crystal, space group, functional, remark, ΔH_mix relative to Y3PdAg2 (P4/mmm) and Y3PdLi2 (P4/mmm) [meV per atom]
Y6Pd2Li3Ag, "I4mm, no. 107", LDA, doubtful: it includes the strain energy of another functional's geometry, -14.16